| formula | symmetry | system | functional | remark | result |
|---|---|---|---|---|---|
| dried non-crystalline SiO₂ with strained, surface-exposed Si and free OH at an areal density of 1.4 nm⁻² | - | surface Si atom (bonded to 3 O, and to 2 O of the adsorbate; 1.4 Å below the adsorbate-free surface's top heavy atom) beside reacted acetylacetone (enol) (split into C5H7O2 (on Si) and H (on O)), coverage = 0.69/nm2 | r²SCAN on r²SCAN+rVV10 geometries | one small patch, and a learned potential made the glass; the surface is metastable, as it has a lower form; other products may be lower | Bader charge of Si (ground state) 3.24 e; Bader charge of Si (with the core hole, counting its charge) 3.41 e |
| gas-phase ion-pair process e⁻ + MoCl(NH₂) → MoCl⁺ + NH₂⁻ + e⁻ | - | - | CCSD(T)//ωB97X-D3(BJ) | not checked against measurements | thermochemical threshold energy at 0 K 10.86 eV |
| an extra H atom in amorphous Mo2C | - | mean over cells | DFT-r2SCAN | not checked against measurements; a learned potential made the glass | zero-point correction to the solution energy at the most stable site (from H2 gas) 0.05 eV; zero-point correction to the activation energy of permeation (from H2 gas) 0.08 eV; zero-point correction to the activation energy of diffusion 0.03 eV |
| freestanding (10-10)-oriented film of wurtzite AlN (P63mc, 6 cation layers thick) | - | 3×2 surface cell, no adsorbates | r²SCAN+rVV10 | not checked against measurements | effective coordination number in cation layer 1 (counted from the surface, mean of both faces) 3.4; effective coordination number in cation layer 2 (counted from the surface, mean of both faces) 4.0; effective coordination number in cation layer 3 (counted from the surface, mean of both faces) 4.0 |
| rhombohedral perovskite LaAlO₃ | - | N atom occupying an O lattice site, lowest-energy structure taken separately for each charge | DFT-r2SCAN | rough, as the host's stress is far from linear; not checked against measurements | pressure coefficient of the transition level's height above the valence band (+3/0) -24 meV/GPa; pressure coefficient of the transition level's depth below the conduction band (+3/0) 18 meV/GPa |
| Cu(100) surface carrying 11.8 adsorbed iodine atoms per nm², with no termination before adsorption | - | 1.01 nm² surface cell | r²SCAN+rVV10 | a rebuilt layer, which a real surface needn't reach; this method missed its lab check on level shifts | work function 5.84 eV; change in work function from the unmodified surface 1.25 eV |
| aqueous Si-O scission with NH₃ as the etching species (Si(OH)₃-OSiH₃ cluster for SiO₂) | - | 3 additional explicit water molecules, 1 M etchant, associative mechanism | PBE0-D3(BJ)/SMD//B3LYP-D4 | this method missed its lab check | Gibbs energy barrier at 25 °C (largest rise from the reactants or any minimum reached first) 107.9 kJ/mol; log10 of the Eyring rate per bond in s⁻¹ (25 °C, 1 mol/L of etchant) -6.1 |
| gas-phase reaction GaEt3 + HF → GaEt2F + C2H6 | - | - | ωB97M(2)//PBE0-D3(BJ) | - | reaction enthalpy at 298 K -129.8 kJ/mol |
| gas-phase reaction IrCp(chd) → Ir(chd) + Cp | - | chd: 1,3-cyclohexadiene | a collision-limit estimate on ωB97M-V//PBE0-D3(BJ) | not checked against measurements | log10 of an upper bound on the high-pressure rate constant in s⁻¹ (200 °C) -37.7; log10 of an upper bound on the high-pressure rate constant in s⁻¹ (300 °C) -27.4; log10 of an upper bound on the high-pressure rate constant in s⁻¹ (400 °C) -20.2 |
| the gas-phase reaction MoHCl3(NCMe)2 → MoCl2(NCMe)2 + HCl | - | NCMe: acetonitrile | transition-state theory on PBE0-D3(BJ) | not checked against measurements; the products need a change of spin | log10 of the high-pressure rate constant in s⁻¹ (200 °C) 0.0; log10 of the high-pressure rate constant in s⁻¹ (300 °C) 2.5; log10 of the high-pressure rate constant in s⁻¹ (400 °C) 4.2 |
| (0001)-oriented 4H-SiC with an otherwise H-saturated surface | - | reaction CH3* + H* → CH2* + H2(g) (elimination from an adsorbed fragment; the group's H leaves with the other site's H, and its C atom bonds to that site) at two neighbouring top atoms (Si-CH3 and Si-H), 0.98 nm² supercell | rev-vdW-DF2//r²SCAN+rVV10 | not checked against measurements | reaction energy (to the separated products) 2.46 eV; reaction energy (to the adsorbed products, before desorption) 2.41 eV; desorption energy of the gaseous product 0.05 eV |
| MoO2Cl2 adsorbed on Si0.5Ge0.5(100)-(2×1), with one Cl on each dimer atom | - | coverage 0.82 per nm², reacted: MoO2Cl3 (with Cl from the surface, on Si) | ωB97M-V//r²SCAN+rVV10 | not checked against measurements; one random arrangement of the alloy; other products may be lower | reactive adsorption energy from the gas (negative if exothermic) -0.49 eV |
| As3≡Ga• dangling bond near the HfO₂/GaAs(110) interface | - | 1.0 Å into the GaAs from interface 2, the lower (110) face of GaAs against HfO2, total charge 0, reaction: Ga• + HF → Ga-F + H | LC-ωPBE | one path at one site in one model; the released atom ends up bonded, not free; not checked against measurements | reaction energy (final less initial state) -1.24 eV |
| Si₄₀C₄₄H₆₀ model of a-SiC:H at 42 at% H | - | reaction Si-Si + H2 → Si-H + H-Si of one molecule with one Si-Si bond, min. found across such bonds | r²SCAN+rVV10 | barely checked against measurements; the glass is a bond-switching model; probably about 0.2 eV too low, to judge by coupled cluster on molecules | transition-state energy (relative to the free gas and the empty glass) 1.55 eV |
| CH₂CH* + O* → C₂H₂* + OH* step on the (111) surface of Ni | - | - | harmonic transition-state theory on r²SCAN+rVV10//rev-vdW-DF2 | the same calculation in rev-vdW-DF2 missed its lab check on barriers | log10 of the forward rate constant in s⁻¹ (200 °C, per site at unit coverages) 4.1; log10 of the forward rate constant in s⁻¹ (300 °C, per site at unit coverages) 5.7; log10 of the forward rate constant in s⁻¹ (400 °C, per site at unit coverages) 6.9; log10 of the backward rate constant in s⁻¹ (300 °C, per site at unit coverages) 0.1 |
| hydroxylated m-ZrO₂(-111) with 4.5 bridging OH/nm² | - | reaction Ru(EtCp)2 → Ru(EtCp)* + EtCp* (Ru(EtCp)2 = bis(ethylcyclopentadienyl)ruthenium), in-plane cell area 1.33 nm², pressure of the gas 10 Pa | transition-state theory on optB88-vdW//r²SCAN+rVV10 | r2SCAN+rVV10 missed its lab check on sticking probabilities; the saddle may be that of another motion; with estimated vibrations | log10 of the rate constant of the reaction from the adsorbed state in s⁻¹ (250 °C) -9.7 |
| C54-TiSi₂ | - | Ti-vacancy-assisted migration of Ti-site Ag, path: the lowest for long-range travel along one line | RPBE | not checked against measurements | migration barrier 3.99 eV |
| the reaction H2* → 2 H* on Si-terminated tetragonal MoSi2(112) precovered with 9.7 H per nm² | - | 1.24 nm² cell | r²SCAN+rVV10//rev-vdW-DF2 | the same calculation in rev-vdW-DF2 missed its lab check on clean surfaces' barriers; the barrier may be too high, as the path starts above the reactants' lowest state; the surface itself rearranges; the layer rearranges into a higher form than its reference, and a lower one may exist; DFT didn't follow the whole path; it binds differently on the clean surface | energy of the transition state less that on the clean surface, both relative to the gas 0.69 eV |
| an antiparallel bilayer of SnSe2 sliding from AbC AcB to AbC BaC stacking | - | under a vertical pressure of 8 GPa, sites lettered from the bottom, anions in capitals | rev-vdW-DF2 | not checked against measurements; sensitive to the choice of valence shells | sliding barrier 98.51 meV per unit cell; sliding barrier per area 7.721 meV/Å²; peak interlayer shear stress 1751 MPa |
| amorphous In-Zn oxide (In:Zn = 1:3) | - | O atom (bonded to 1 In and 3 Zn; 2.66 Å from the defect) at an O vacancy (charge +2; the missing O was bonded to 1 In and 3 Zn; nearest metals Zn at 1.7 Å, In at 2.0 Å, Zn at 2.6 Å, Zn at 3.1 Å and Zn at 3.2 Å) | LAK on r²SCAN geometries | such values missed their lab check; a learned potential made the glass | quadrupole coupling C_Q of ¹⁷O 2.17 MHz |
| low-density amorphous InGaZnO₄ (4.75 g/cm³) | - | O atom (bonded to 1 In, 1 Ga and 1 Zn; 3.48 Å from the defect) at interstitial H (charge -1; as a hydroxyl; nearest metals Zn at 2.5 Å, Zn at 2.5 Å, Zn at 3.2 Å, Ga at 3.6 Å and In at 3.6 Å) | HSE06 on r²SCAN geometries | such values missed their lab check; a learned potential made the glass; metals trap two of the electrons, and in HSE06 such forms are almost never as stable as charge +1 | quadrupole coupling C_Q of ¹⁷O 4.91 MHz |
| the gas-phase dissociation MoO2Cl(OH) → MoO2(OH) + Cl | - | - | CCSD(T)//ωB97X-D3(BJ) | not checked against measurements; some of this molecule's thresholds have a large triples correction | bond dissociation energy at 0 K 4.25 eV |
| uncovered (110) face of tungsten | - | B atom (in BCl; bonded to Cl, and to 4 W of the surface) of reacted BCl3 (split into BCl (on W) and 2 × Cl (on W)), coverage = 0.88/nm2 | RPBE ΔSCF on r²SCAN+rVV10 geometries | not checked against measurements; other products may be lower | core-level B 1s binding-energy shift (relative to B bonded to 3 Cl in gaseous BCl3, after adding the adsorbate-free surface's work function) -6.63 eV |
| diamond-cubic Ge | Fd-3m | Ru on Ge's site | DFT-r2SCAN | - | Bader charge of the Ru atom (defect charge 0) -0.31 e; Bader charge of the Ru atom (defect charge -1) -0.37 e |